Q: What does GGA-PBEsol give for a neutral Rb vacancy in RbC2N3 (space group Pbcm) (24-atom cell, from the pure elements)?
A: The defect formation energy is 4.71 eV.

Q: What does PET-OMat-S (machine-learned potential) give for neutral niobium on the tantalum site (Nb(Ta)) in Ta₂NbSi₆ (space group C222, No. 21) (36-atom cell, μi = μi(pure element))?
A: The defect formation energy is -0.21 eV.

Q: What does MACE-MPA-0 (machine-learned potential) give for neutral silver on the lithium site (Ag(Li)) (next to 4 Al and 4 Li) in Li₂AgAl (space group F4̄3m, No. 216) (32-atom cell, μi = μi(pure element))?
A: The defect formation energy is 0.03 eV.

Q: What does GGA-PBEsol give for a neutral vacancy on the oxygen sublattice (V(O)) in rutile-type ZrO₂ (24-atom simulation cell, O-rich chemical potentials) (remark: doubtful: it includes the strain energy of another functional's geometry)?
A: The defect formation energy is 6.92 eV.